With HSEsol, we obtain for a sheet of HgHI [P1] (2 layers) a computed electronic band gap of 2.42 eV.

With HSE, we obtain for the (101) surface of In3 O2 Y6 [I4/mmm, No. 139] (4.6 Å film) a computed electronic band gap of 0.00 eV.

With GGA-PBEsol, we obtain for a (10-10)-cut slab of Pt3 Sr2 Zn6 (about 13 Å thick (on the ordered crystal's own axes)) a computed electronic band gap of 0.00 eV.

With LDA, we obtain for ordered Cu2ZnSi0.5Ge0.5S4 [Amm2, No. 38] a computed electronic band gap of 0.60 eV.

With HSE12+SOC, we obtain for the (001) surface of ZrPdGe [Pnma] (11.5 Å film) a computed electronic band gap of 0.00 eV.

Calculations on In1 Ir1 Nb1 [P-62m, No. 189] with GGA-PBEsol yield a computed electronic band gap of 0.00 eV.

Calculations on Al1 Ba1 Pd1 Si2 [I-4m2, No. 119] with LDA yield a computed electronic band gap of 0.00 eV.

With HISS, we obtain for BaMg5Pt2 [Immm] a computed electronic band gap of 0.00 eV.

Calculations on L21 TiFe2Ga with GGA-PBEsol yield a computed electronic band gap of 0.00 eV.

Calculations on SrMgCu2Ga2 [P-3m1] with r²SCAN yield a computed electronic band gap of 0.00 eV.

Calculations on a (100)-cut slab of Be1 C1 N2 (about 9 Å thick (on the ordered crystal's own axes), with Ge for the outermost C) with HSE yield a computed electronic band gap of 1.41 eV.

Calculations on the (11-20) surface of B4 Sc1 V1 [P6/mmm, No. 191] (4.5 Å film) with r²SCAN yield a computed electronic band gap of 0.00 eV.

Calculations on the (100) surface of ordered GaP0.4As0.4Sb0.2 [C2, No. 5] (13.4 Å film) with TM yield a computed electronic band gap of 1.04 eV.

Calculations on the (10-10) surface of Pd5 Zn1 [P-62m, No. 189] (12.3 Å film) with r2SCAN+D3(BJ) yield a computed electronic band gap of 0.00 eV.

Calculations on Au2 Cs3 I1 [C2/c, No. 15] with LDA yield a computed electronic band gap of 2.82 eV.

With PBEsol+D3(BJ), we obtain for As1 Ba1 F1 Hg1 [P4/nmm, No. 129] a computed electronic band gap of 0.00 eV.